First-principles data

According to HSE06 ΔSCF on r²SCAN+rVV10 geometries, an Al atom (in CH3Al; bonded to C, and to 3 O of the surface) of the adsorbed product of the step O-H* + O-AlMe2* → (O)2AlMe* + CH4 (earlier: AlMe3 monomer binds at O-H and loses Me as CH4) on hydroxylated α-Al2O3(0001), with 15.3 bridging OH per nm² (coverage 0.73 per nm²) (remark: its lab check passed, but had no case like this; its calibration, in a metal, may not carry over; the product may have lower forms) has a core-level Al 2p3/2 binding energy (from the vacuum level of the adsorbate-free surface, calibrated to one measured line) of 77.32 eV.